Simulation summary

Ir(111) (clean surface), intact adsorbed CpH, coverage 0.98 per nm²
functional: r2SCAN on r2SCAN+rVV10 geometries
work function with the adsorbate: 4.59 eV